DFT results

## monoclinic HfO2 (P21/c), Cu on Hf's site, charge -2, spin 1/2, about C1 symmetry, nucleus: Hf with 7 O at 1.99 to 2.27 Å, 3.73 Å from the atom with the most spin
PBEsol on HSE06 geometries results
remark: hardly checked against measurements for such a metal; the isotropic part lacks core polarization
A_iso(¹⁷⁷Hf): 8.35 MHz
¹⁷⁷Hf dipolar HFC A_dip (A∥ = A_iso + 2A_dip): 1.00 MHz